First-principles data

* HfWNb2O8 (Cmmm, No. 65): DFT (PBEsol) θ_D^el 504.6 K
* TiZnN2 (I-42d, No. 122): DFT (PBEsol) low-frequency dielectric constant 15.2
* AgKCl3 (C2/c, No. 15): r2SCAN meta-GGA d_min(Ag–any atom) 2.366 angstrom
* ZnMnPbF6 (P312, No. 149), with the lattice vectors of BaMnZnF6: HSE06 hybrid DFT largest local spin magnetic moment μ_spin 4.651 μB
* Ni3Ta2 (P4/nmm, No. 129): DFT-LDA E_f -0.32 eV atom⁻¹
* hP12-WB2: HSE06 hybrid DFT D(E) averaged from about 0.4 eV below to about 0.4 eV above E_F 0.224 states/eV per atom, G_VRH 249.9 GPa, isotropic Young's modulus in the Voigt–Reuss–Hill (VRH) scheme 605.0 GPa, elastic tensor component C11 643.8 GPa, elastic tensor component C12 154.4 GPa, elastic tensor component C13 195.6 GPa
* AgCd2GaTe4 (I-42m): AK13 calculated direct gap E_g,dir 1.441 eV
* Zn2Mg2SSe3 (P3m1): HSE06 hybrid DFT mean atomic volume 23.8 A^3/atom